Relaxed structures from a DFT study of interstitial H near the interface of pseudomorphic Al0.5Ga0.5N on GaN(0001)

They can include metastable forms and reference structures, such as a clean host or a free molecule. Learned potentials proposed many of the starting structures, and made any amorphous part.

A periodic cell (Al80Ga240HN320, charge +1), relaxed in HSE06:
641
Lattice="12.7344 11.0283 0 -12.7344 11.0283 0 0 0 25.6158" pbc="T T T"
N 0.002 1.84 0.728
N -4.778 4.595 0.68
N -1.591 4.597 0.727
N 1.587 4.596 0.696
N 4.777 4.597 0.746
N -6.37 7.352 0.68
N -3.182 7.354 0.725
N -0.003 7.352 0.684
N 3.182 7.356 0.742
N 6.368 7.354 0.698
N -11.142 10.111 0.727
N -7.962 10.109 0.684
N -4.774 10.111 0.727
N -1.595 10.109 0.682
N 1.593 10.111 0.727
N 4.773 10.108 0.684
N 7.96 10.112 0.727
N 11.14 10.109 0.681
N -9.553 12.863 0.696
N -6.366 12.865 0.742
N -3.187 12.866 0.684
N 0.001 12.868 0.726
N 3.181 12.866 0.681
N 6.368 12.868 0.725
N 9.548 12.866 0.681
N -4.775 15.625 0.698
N -1.59 15.625 0.727
N 1.589 15.623 0.68
N 4.777 15.625 0.724
N -3.182 18.383 0.729
N -0.003 18.38 0.681
N 3.185 18.383 0.725
Ga -3.191 3.674 1.335
Ga 3.175 3.672 1.349
Ga -4.782 6.431 1.334
Ga 1.582 6.433 1.349
Ga -6.373 9.187 1.337
Ga -3.179 9.193 1.349
Ga -0.006 9.189 1.337
Ga 6.362 9.192 1.343
Ga -7.965 11.941 1.349
Ga -1.597 11.945 1.337
Ga 4.77 11.946 1.336
Ga 11.136 11.945 1.336
Ga 1.596 11.952 1.349
Ga 7.963 11.952 1.349
Ga -3.185 14.701 1.344
Ga 0.006 14.708 1.349
Ga 3.178 14.703 1.334
Ga 6.371 14.708 1.347
Ga -4.777 17.462 1.349
Ga 1.586 17.459 1.334
Ga 4.78 17.465 1.347
Ga -0.006 20.216 1.336
Ga 0.001 3.679 1.356
Ga -1.589 6.437 1.351
Ga 4.78 6.44 1.362
Ga -9.547 9.193 1.35
Ga 3.187 9.198 1.357
Ga 9.556 9.195 1.351
Ga -11.141 11.948 1.356
Ga -4.768 11.948 1.357
Ga -6.36 14.707 1.362
Ga -1.586 17.465 1.351
N -3.187 3.676 3.295
N 0 3.677 3.309
N 3.18 3.675 3.306
N -4.778 6.433 3.294
N -1.591 6.435 3.305
N 1.588 6.433 3.305
N 4.776 6.436 3.314
N -9.55 9.192 3.305
N -6.37 9.19 3.297
N -3.183 9.192 3.304
N -0.003 9.19 3.297
N 3.185 9.193 3.31
N 6.364 9.191 3.302
N 9.552 9.192 3.305
N -11.143 11.948 3.309
N -7.962 11.946 3.305
N -4.774 11.948 3.31
N -1.594 11.947 3.296
N 1.593 11.949 3.304
N 4.773 11.947 3.296
N 7.96 11.949 3.304
N 11.14 11.947 3.296
N -6.366 14.706 3.314
N -3.185 14.703 3.302
N 0.001 14.706 3.304
N 3.181 14.704 3.294
N 6.368 14.706 3.302
N -4.777 17.462 3.306
N -1.591 17.463 3.305
N 1.589 17.461 3.294
N 4.776 17.463 3.302
N -0.003 20.218 3.296
Ga -0.003 1.837 3.935
Ga -4.776 4.596 3.933
Ga -1.595 4.595 3.933
Ga 1.59 4.596 3.942
Ga 4.774 4.595 3.94
Ga -6.368 7.352 3.934
Ga -3.186 7.352 3.931
Ga -0.002 7.354 3.939
Ga 3.181 7.354 3.939
Ga 6.368 7.355 3.942
Ga -11.145 10.108 3.933
Ga -7.959 10.108 3.939
Ga -4.777 10.108 3.934
Ga -1.592 10.11 3.935
Ga 1.589 10.111 3.934
Ga 4.775 10.113 3.939
Ga 7.958 10.111 3.934
Ga 11.143 10.111 3.935
Ga -9.552 12.866 3.942
Ga -6.368 12.865 3.939
Ga -3.182 12.867 3.939
Ga -0.002 12.867 3.931
Ga 3.184 12.868 3.934
Ga 6.365 12.867 3.931
Ga 9.55 12.868 3.934
Ga -4.774 15.624 3.942
Ga -1.592 15.624 3.934
Ga 1.592 15.625 3.934
Ga 4.773 15.623 3.93
Ga -3.184 18.382 3.936
Ga 0.001 18.381 3.935
Ga 3.182 18.379 3.931
N -0.002 1.838 5.894
N -4.777 4.596 5.891
N -1.594 4.595 5.892
N 1.591 4.596 5.899
N 4.774 4.595 5.899
N -6.368 7.352 5.891
N -3.186 7.352 5.89
N -0.001 7.353 5.896
N 3.182 7.353 5.897
N 6.366 7.353 5.899
N -11.144 10.109 5.892
N -7.96 10.109 5.896
N -4.777 10.109 5.893
N -1.593 10.11 5.893
N 1.59 10.11 5.893
N 4.774 10.111 5.896
N 7.957 10.11 5.893
N 11.142 10.11 5.892
N -9.552 12.867 5.899
N -6.369 12.866 5.897
N -3.184 12.867 5.896
N -0.002 12.867 5.89
N 3.183 12.867 5.891
N 6.365 12.867 5.89
N 9.549 12.867 5.892
N -4.776 15.624 5.899
N -1.593 15.624 5.893
N 1.591 15.624 5.891
N 4.774 15.624 5.889
N -3.185 18.381 5.894
N -0.001 18.381 5.892
N 3.182 18.38 5.89
Ga -3.186 3.677 6.524
Ga -0.003 3.676 6.526
Ga 3.182 3.676 6.53
Ga -4.777 6.433 6.523
Ga -1.595 6.433 6.524
Ga 1.59 6.434 6.529
Ga 4.774 6.434 6.53
Ga -9.553 9.189 6.524
Ga -6.368 9.189 6.524
Ga -3.185 9.19 6.524
Ga -0.002 9.192 6.525
Ga 3.181 9.192 6.527
Ga 6.366 9.192 6.527
Ga 9.549 9.191 6.525
Ga -11.145 11.946 6.526
Ga -7.96 11.947 6.528
Ga -4.777 11.946 6.527
Ga -1.592 11.948 6.524
Ga 1.59 11.949 6.524
Ga 4.774 11.95 6.524
Ga 7.957 11.949 6.524
Ga 11.14 11.947 6.524
Ga -6.369 14.704 6.53
Ga -3.183 14.705 6.527
Ga -0.001 14.704 6.524
Ga 3.183 14.705 6.523
Ga 6.365 14.705 6.523
Ga -4.776 17.462 6.529
Ga -1.592 17.462 6.524
Ga 1.591 17.462 6.523
Ga 4.774 17.461 6.523
Ga -0.001 20.218 6.524
N -3.186 3.676 8.481
N -0.002 3.676 8.487
N 3.183 3.677 8.49
N -4.777 6.433 8.481
N -1.595 6.433 8.484
N 1.59 6.434 8.488
N 4.773 6.433 8.492
N -9.553 9.189 8.484
N -6.368 9.189 8.482
N -3.185 9.19 8.484
N -0.002 9.191 8.482
N 3.181 9.191 8.488
N 6.366 9.191 8.485
N 9.549 9.191 8.485
N -11.145 11.947 8.487
N -7.96 11.947 8.488
N -4.778 11.947 8.488
N -1.592 11.947 8.482
N 1.59 11.948 8.484
N 4.774 11.949 8.481
N 7.956 11.948 8.484
N 11.14 11.947 8.482
N -6.37 14.705 8.492
N -3.185 14.705 8.485
N -0.001 14.704 8.484
N 3.182 14.705 8.481
N 6.365 14.705 8.483
N -4.777 17.462 8.489
N -1.593 17.462 8.484
N 1.59 17.461 8.481
N 4.773 17.461 8.483
N -0.002 20.218 8.482
Ga -0.005 1.836 9.114
Ga -4.777 4.596 9.113
Ga -1.597 4.595 9.115
Ga 1.59 4.595 9.116
Ga 4.773 4.595 9.121
Ga -6.368 7.351 9.113
Ga -3.188 7.351 9.115
Ga -0.004 7.354 9.112
Ga 3.181 7.353 9.119
Ga 6.366 7.354 9.117
Ga -11.146 10.106 9.115
Ga -7.96 10.106 9.112
Ga -4.778 10.107 9.115
Ga -1.593 10.11 9.113
Ga 1.588 10.111 9.115
Ga 4.775 10.113 9.112
Ga 7.957 10.111 9.115
Ga 11.142 10.11 9.113
Ga -9.553 12.866 9.116
Ga -6.369 12.865 9.119
Ga -3.182 12.866 9.112
Ga -0.002 12.866 9.116
Ga 3.183 12.869 9.113
Ga 6.364 12.867 9.116
Ga 9.549 12.867 9.113
Ga -4.775 15.623 9.117
Ga -1.592 15.623 9.115
Ga 1.592 15.624 9.113
Ga 4.772 15.623 9.116
Ga -3.184 18.381 9.115
Ga 0 18.381 9.113
Ga 3.181 18.378 9.116
N -0.007 1.835 11.075
N -4.776 4.596 11.071
N -1.599 4.595 11.076
N 1.592 4.595 11.078
N 4.771 4.594 11.091
N -6.368 7.352 11.071
N -3.189 7.35 11.077
N -0.003 7.355 11.07
N 3.181 7.352 11.084
N 6.365 7.354 11.079
N -11.147 10.105 11.076
N -7.959 10.106 11.07
N -4.78 10.105 11.076
N -1.592 10.111 11.071
N 1.585 10.11 11.076
N 4.775 10.114 11.07
N 7.956 10.11 11.076
N 11.143 10.11 11.071
N -9.552 12.868 11.079
N -6.37 12.866 11.084
N -3.181 12.866 11.07
N -0.004 12.866 11.077
N 3.184 12.869 11.071
N 6.363 12.866 11.077
N 9.55 12.868 11.071
N -4.776 15.623 11.079
N -1.594 15.623 11.076
N 1.593 15.625 11.071
N 4.771 15.622 11.076
N -3.185 18.381 11.076
N 0.001 18.381 11.071
N 3.179 18.377 11.077
Ga -3.191 3.675 11.711
Ga -0.007 3.674 11.695
Ga 3.178 3.674 11.714
Ga -4.781 6.431 11.712
Ga -1.595 6.434 11.7
Ga 1.582 6.435 11.704
Ga 4.775 6.436 11.706
Ga -9.552 9.188 11.7
Ga -6.371 9.186 11.711
Ga -3.183 9.19 11.701
Ga -0.005 9.191 11.711
Ga 3.183 9.199 11.696
Ga 6.363 9.196 11.707
Ga 9.551 9.193 11.7
Ga -11.149 11.944 11.695
Ga -7.963 11.939 11.704
Ga -4.77 11.944 11.696
Ga -1.594 11.945 11.712
Ga 4.771 11.95 11.712
Ga 11.135 11.945 11.711
Ga 1.592 11.951 11.701
Ga 7.958 11.951 11.701
Ga -6.367 14.705 11.706
Ga -3.182 14.7 11.707
Ga 0.002 14.706 11.701
Ga 3.18 14.704 11.713
Ga 6.366 14.706 11.702
Ga -4.775 17.463 11.705
Ga -1.59 17.462 11.7
Ga 1.588 17.459 11.713
Ga 4.775 17.461 11.702
Ga -0.005 20.215 11.711
N -3.219 3.659 13.68
N 0.021 3.691 13.651
N 3.152 3.659 13.704
N -4.808 6.415 13.681
N 1.553 6.42 13.673
N 4.803 6.449 13.682
N -1.565 6.451 13.657
N -9.523 9.205 13.657
N -6.398 9.17 13.681
N -3.153 9.206 13.657
N -0.032 9.175 13.681
N 3.212 9.217 13.652
N 6.335 9.181 13.675
N 9.58 9.21 13.657
N -7.991 11.921 13.673
N -1.622 11.93 13.681
N 4.743 11.933 13.681
N 11.108 11.93 13.681
N -11.121 11.96 13.651
N -4.74 11.96 13.652
N 1.621 11.968 13.657
N 7.987 11.968 13.657
N -6.341 14.723 13.682
N -3.209 14.684 13.675
N 0.031 14.722 13.657
N 3.152 14.688 13.681
N 6.395 14.723 13.658
N -4.801 17.448 13.673
N 1.56 17.443 13.681
N -1.562 17.479 13.657
N 4.804 17.479 13.658
N -0.034 20.199 13.681
Al 1.569 4.602 14.238
Al 6.38 7.365 14.241
Al -9.557 12.844 14.238
Al -4.76 15.63 14.241
Ga -0.004 1.837 14.27
Al -4.781 4.595 14.261
Ga -1.599 4.597 14.271
Ga 4.775 4.596 14.271
Al -6.37 7.349 14.261
Ga -3.185 7.353 14.274
Al -0.011 7.356 14.258
Ga 3.167 7.369 14.251
Ga -11.145 10.104 14.271
Al -7.962 10.099 14.258
Ga -4.772 10.104 14.272
Al -1.595 10.109 14.261
Ga 1.589 10.117 14.272
Al 4.773 10.115 14.258
Ga 7.962 10.116 14.272
Al 11.14 10.109 14.261
Ga -6.363 12.845 14.252
Al -3.182 12.864 14.258
Ga 0.002 12.87 14.274
Al 3.181 12.869 14.261
Ga 6.368 12.87 14.275
Al 9.546 12.867 14.261
Ga -1.585 15.625 14.272
Al 1.591 15.623 14.262
Ga 4.776 15.625 14.275
Ga -3.176 18.386 14.272
Al -0.001 18.378 14.261
Ga 3.184 18.378 14.275
N 1.525 4.588 16.134
N 6.356 7.356 16.135
N -9.591 12.814 16.134
N -4.78 15.614 16.135
N 0.027 1.855 16.232
N -4.812 4.577 16.159
N -1.574 4.614 16.232
N -6.402 7.332 16.159
N -0.038 7.336 16.157
N -3.158 7.368 16.234
N 3.19 7.391 16.209
N -11.118 10.117 16.232
N -7.993 10.086 16.157
N -4.746 10.119 16.233
N -1.627 10.091 16.159
N 1.614 10.133 16.233
N 4.742 10.093 16.158
N 7.991 10.133 16.232
N 11.11 10.091 16.159
N -3.216 12.847 16.158
N 3.15 12.849 16.159
N 9.517 12.85 16.159
N -6.332 12.855 16.21
N 0.027 12.885 16.234
N 6.395 12.884 16.235
N -1.558 15.641 16.233
N 1.56 15.605 16.159
N 4.802 15.64 16.235
N -3.153 18.4 16.233
N -0.033 18.36 16.159
N 3.211 18.395 16.234
N 4.802 4.612 16.327
Ga 3.074 3.614 16.708
Al 4.78 6.535 16.715
Al -6.279 14.66 16.716
Ga -3.201 3.672 16.802
Al -0.02 3.677 16.795
Ga -4.787 6.427 16.803
Al -1.593 6.437 16.797
Ga 1.571 6.438 16.795
Al -9.548 9.188 16.797
Ga -6.376 9.179 16.802
Al -3.178 9.189 16.798
Ga -0.013 9.189 16.802
Al 3.179 9.213 16.795
Ga 6.365 9.206 16.801
Al 9.557 9.197 16.797
Al -11.152 11.931 16.795
Ga -7.966 11.928 16.795
Al -4.76 11.934 16.795
Ga -1.599 11.941 16.802
Ga 4.765 11.948 16.802
Ga 11.128 11.941 16.802
Al 1.595 11.957 16.798
Al 7.964 11.956 16.798
Ga -3.173 14.697 16.801
Al 0.009 14.709 16.798
Ga 3.174 14.701 16.803
Al 6.369 14.709 16.799
Ga -4.776 17.463 16.796
Al -1.584 17.465 16.798
Ga 1.582 17.455 16.803
Al 4.779 17.463 16.799
Ga -0.013 20.208 16.802
Ga 4.771 4.596 18.577
N 4.807 6.492 18.631
N -6.303 14.705 18.632
N 3.126 3.645 18.701
N 0.034 3.697 18.69
N -1.557 6.453 18.692
N -9.518 9.212 18.692
N -3.15 9.21 18.693
N 3.216 9.209 18.692
N 9.583 9.21 18.693
N -11.108 11.968 18.69
N -4.745 11.968 18.692
N 1.625 11.968 18.693
N 7.992 11.968 18.693
N 0.033 14.725 18.694
N 6.4 14.725 18.694
N -1.561 17.481 18.693
N 4.808 17.482 18.694
N -3.217 3.659 18.762
N -4.808 6.416 18.763
N 1.564 6.414 18.756
N -6.4 9.174 18.762
N -0.032 9.172 18.762
N 6.334 9.171 18.761
N -7.991 11.935 18.756
N -1.625 11.93 18.762
N 4.742 11.929 18.762
N 11.11 11.93 18.762
N -3.219 14.688 18.762
N 3.151 14.687 18.763
N -4.814 17.441 18.757
N 1.559 17.444 18.763
N -0.033 20.201 18.762
Ga 0.005 1.842 19.332
Al -4.784 4.593 19.332
Ga -1.589 4.601 19.333
Al 1.578 4.597 19.328
Al -6.374 7.349 19.332
Ga -3.177 7.357 19.333
Al -0.009 7.351 19.331
Ga 3.182 7.363 19.334
Al 6.366 7.352 19.331
Ga -11.136 10.111 19.333
Al -7.966 10.103 19.331
Ga -4.767 10.111 19.333
Al -1.599 10.106 19.332
Ga 1.597 10.118 19.333
Al 4.769 10.109 19.332
Ga 7.968 10.117 19.333
Al 11.136 10.106 19.332
Al -9.557 12.855 19.328
Ga -6.361 12.862 19.334
Al -3.189 12.863 19.332
Ga 0.007 12.873 19.334
Al 3.177 12.865 19.332
Ga 6.374 12.873 19.333
Al 9.543 12.864 19.332
Al -4.778 15.625 19.331
Ga -1.582 15.629 19.334
Al 1.586 15.621 19.332
Ga 4.782 15.629 19.333
Ga -3.175 18.387 19.333
Al -0.006 18.377 19.332
Ga 3.191 18.384 19.333
H 4.814 4.596 20.516
N -4.811 4.576 21.224
N 1.562 4.572 21.221
N -6.403 7.334 21.224
N -0.031 7.33 21.224
N 6.324 7.328 21.224
N -7.995 10.095 21.224
N -1.627 10.089 21.224
N 4.74 10.089 21.225
N 11.106 10.089 21.224
N -3.22 12.847 21.225
N 3.148 12.847 21.225
N 9.516 12.847 21.224
N -9.586 12.854 21.221
N -4.819 15.599 21.225
N 1.556 15.604 21.225
N -0.038 18.361 21.225
N 0.031 1.857 21.293
N -1.561 4.614 21.293
N -3.153 7.37 21.294
N 3.219 7.368 21.294
N -11.113 10.128 21.293
N -4.746 10.127 21.294
N 1.621 10.127 21.294
N 7.988 10.127 21.294
N -6.337 12.89 21.295
N 0.029 12.885 21.294
N 6.397 12.884 21.294
N -1.563 15.642 21.294
N 4.805 15.642 21.294
N -3.16 18.396 21.294
N 3.213 18.4 21.294
N 4.806 4.612 21.522
Ga 3.121 3.641 21.924
Ga -3.196 3.671 21.864
Al -0.002 3.679 21.867
Ga -4.786 6.428 21.864
Al -1.587 6.437 21.866
Ga 1.58 6.428 21.872
Al 4.78 6.494 21.93
Al -9.546 9.194 21.866
Ga -6.378 9.184 21.865
Al -3.178 9.192 21.866
Ga -0.011 9.185 21.865
Al 3.186 9.201 21.868
Ga 6.358 9.192 21.867
Al 9.555 9.194 21.867
Al -11.142 11.946 21.867
Ga -7.97 11.941 21.872
Al -4.766 11.945 21.868
Ga -1.601 11.941 21.865
Ga 4.764 11.945 21.865
Ga 11.13 11.941 21.865
Al 1.596 11.953 21.866
Al 7.963 11.953 21.866
Al -6.311 14.678 21.934
Ga -3.187 14.698 21.867
Al 0.006 14.708 21.866
Ga 3.173 14.7 21.864
Al 6.371 14.709 21.865
Ga -4.787 17.456 21.872
Al -1.588 17.465 21.867
Ga 1.581 17.457 21.864
Al 4.78 17.465 21.865
Ga -0.012 20.212 21.865
N -3.218 3.658 23.821
N 0.036 3.699 23.761
N -4.81 6.415 23.821
N 1.559 6.413 23.827
N -1.556 6.454 23.76
N 4.81 6.465 23.802
N -9.516 9.212 23.76
N -6.402 9.172 23.822
N -3.149 9.211 23.76
N -0.034 9.171 23.822
N 3.217 9.21 23.762
N 6.334 9.171 23.824
N 9.585 9.211 23.76
N -7.994 11.931 23.828
N -1.627 11.929 23.822
N 4.741 11.927 23.822
N 11.109 11.929 23.822
N -11.106 11.969 23.761
N -4.742 11.968 23.762
N 1.626 11.968 23.759
N 7.994 11.968 23.759
N -6.322 14.719 23.804
N -3.218 14.687 23.824
N 0.035 14.726 23.76
N 3.149 14.685 23.821
N 6.402 14.725 23.759
N -4.812 17.441 23.828
N 1.557 17.443 23.821
N -1.558 17.483 23.76
N 4.81 17.483 23.759
N -0.034 20.2 23.822
N 3.142 3.653 23.859
Ga 0.005 1.842 24.393
Al -4.78 4.594 24.398
Ga -1.589 4.599 24.392
Al 1.579 4.596 24.421
Ga 4.782 4.599 24.42
Al -6.372 7.35 24.398
Ga -3.179 7.355 24.39
Al -0.006 7.352 24.402
Ga 3.18 7.364 24.414
Al 6.37 7.358 24.422
Ga -11.138 10.111 24.392
Al -7.964 10.106 24.402
Ga -4.77 10.11 24.393
Al -1.596 10.108 24.4
Ga 1.595 10.116 24.393
Al 4.771 10.109 24.402
Ga 7.965 10.116 24.393
Al 11.139 10.108 24.399
Al -9.557 12.857 24.421
Ga -6.359 12.858 24.415
Al -3.187 12.864 24.402
Ga 0.005 12.871 24.391
Al 3.179 12.865 24.399
Ga 6.372 12.871 24.39
Al 9.547 12.866 24.399
Al -4.769 15.625 24.423
Ga -1.584 15.628 24.393
Al 1.588 15.622 24.398
Ga 4.78 15.627 24.389
Ga -3.177 18.386 24.395
Al -0.004 18.379 24.399
Ga 3.189 18.384 24.39
